In3GaSe4 (P21/m)
functional: PBE+D3(BJ)
volume: 28.2 Å³/atom